Simulation summary

With MACE-MPA-0 (machine-learned potential), we obtain for FeSN (space group Pmn21) a formation energy per atom of 0.10 eV/atom.

Calculations on Al<sub>2</sub>AuPtLa (space group P4/nmm) with LDA (remark: doubtful: it includes the strain energy of another functional's geometry) yield a formation energy per atom of -0.95 eV/atom.

Calculations on NbTi<sub>4</sub>Zr<sub>2</sub>N<sub>7</sub> (space group Immm) with HSE06 yield a formation energy per atom of -1.69 eV/atom.

With r2SCAN, we obtain for CoZr<sub>3</sub>Ge<sub>2</sub> (space group Pnma) a formation energy per atom of -0.74 eV/atom.